Calculated properties

At the an independent-particle absorption spectrum with spin-orbit coupling (PBE, with HSE06's shift) level, Nb₂MgPb₃O₉ in P-3m1 (gap: HSE06, wavelength: 589, thickness: 500) shows a theoretical absorption onset relative to the band gap with spin–orbit coupling of 0.01 eV, a variation of the optical absorption onset with polarisation (SOC included) of 0.00 eV, an α_SOC(589 nm) of 0.00 per μm, a maximum theoretical photovoltaic efficiency of a 500 nm thick absorber layer including spin-orbit coupling of 2.0 %, a refractive index at 589 nm including spin-orbit coupling of 2.72 and an optical birefringence at λ = 589 nm with spin-orbit interaction of 0.067. According to an independent-particle absorption spectrum with spin-orbit coupling (PBE, with HSE06's shift), RbH₂IBr₂ in Cm (gap: HSE06, wavelength: 589, thickness: 500) has a theoretical absorption onset relative to the band gap with spin–orbit coupling of 0.07 eV, a variation of the optical absorption onset with polarisation (SOC included) of 0.13 eV, an α_SOC(589 nm) of 0.00 per μm, a maximum theoretical photovoltaic efficiency of a 500 nm thick absorber layer including spin-orbit coupling of 0.0 %, a refractive index at 589 nm including spin-orbit coupling of 1.82 and an optical birefringence at λ = 589 nm with spin-orbit interaction of 0.294.